Compound & Symmetry & System & Theory & ΔE_f [eV] \\
\hline
Cd2SSe & R3m & neutral H interstitial, 48-atom cell, from the pure elements & DFT (PBEsol) & 1.5 \\